Simulation summary

Au1 P1 Sr2 [No. 225] by SOGGA -> mean atomic volume 25.2 Å³ per atom